r2SCAN gives a (100)-oriented orthorhombic GaB2As2Sb surface (Imm2, No. 44) (5.3 Å slab) a mean nearest-neighbor separation of 2.167 Å, a slab thickness between the outermost nuclei of 4.506 Å and a minimum nearest-neighbour distance of 2.049 Å.
PBEsol gives tetragonal Au3SnSb2 (I4/mmm, No. 139) (remark: without LO-TO splitting) a maximum zone-center phonon frequency (no LO-TO splitting) of 144 cm^-1.
r2SCAN predicts that trigonal Fe2Co3Pd3 (P3m1, No. 156) has a mean density of states in a window of roughly ±0.2 eV centred on E_F of 0.571 states/eV per atom, a spin polarization near the Fermi level of -51.88 %, a G_H of 59.56 GPa, a polycrystalline Young's modulus (Hill) of 161.1 GPa, a stiffness matrix element C11 of 253.0 GPa and a stiffness matrix element C12 of 159.8 GPa.
LDA predicts that a (100)-oriented orthorhombic In2Te surface (Cmcm, No. 63) (8.7 Å slab) has an E_vac − E_F of 4.37 eV.
HSE06 gives a (010)-oriented orthorhombic NbVMo2B4 surface (Amm2, No. 38) (7.9 Å slab) a mean density of states in a window of roughly ±0.2 eV centred on E_F of 0.509 states/eV per atom.
BLYP gives triclinic Cd3Hg3S2Se4 (P1, No. 1) (remark: doubtful: it includes the strain energy of another functional's geometry) an enthalpy of formation of -0.47 eV per atom.
PBEsol gives boron at the beryllium position (BBe) in trigonal BeZn3Te4 (P3m1, No. 156) (site fraction 1/4) an energy of substitution of 3.07 eV.
r2SCAN predicts that rhombohedral CsLi3TaNb3S12 (R-3, No. 148) has an enthalpy of formation of -1.12 eV per atom.
PBEsol predicts that monoclinic Y2Sc4Al3InN10 (C2/m, No. 12) has an enthalpy of formation of -1.49 eV per atom.
r2SCAN predicts that a neutral nickel-site vacancy (VNi) in cubic NiTl2OsO6 (Fm-3m, No. 225) (40 atoms per supercell) (remark: not the ground state; doubtful: the moment doesn't fit the electron count, so bands are partly filled on this k-mesh) has a M_tot per cell of 5.801 Bohr magnetons and a maximum atom-resolved spin moment of 1.708 Bohr magnetons.
LDA gives antimony at the sulfur position (SbS) (site 3 of 7) in a sheet of W5S7Se3 (site fraction 1/14) an ionisation energy of 5.64 eV.
r2SCAN gives Sn substituting for P in InGaPSb (P3m1) (1 in 9) an energy of substitution of 1.50 eV.